DFT results

r²SCAN predicts that IrGe4 (P3121, no. 152) (-1% uniaxial strain along [11-20]) has a cell parameter along the c axis of 7.816 Å, a ρ of 9.196 g/cm³, an average distance from each atom to its closest neighbor of 2.548 Å, a smallest first-neighbour distance of germanium of 2.530 Å, a distance from Ge to its farthest first-shell neighbor of 3.143 Å and a strain averaged over the two transverse directions of 0.285 %. When unstrained IrGe4 (hexagonal, P3121) is measured, a = 6.215, c = 7.784 Å.